DFT results

[r²SCAN+rVV10] BaLaNiPd [No. 59]: enthalpy of formation = -0.37 eV per atom
[HSE06] K₄₀Cu₇GaO₁₆Se₈ [No. 44]: enthalpy of formation = -1.13 eV per atom
[r2SCAN] La₅YIr₃ [No. 8]: enthalpy of formation = -0.68 eV per atom
[r²SCAN+U] BaCdO₂ [No. 115]: enthalpy of formation = -2.02 eV per atom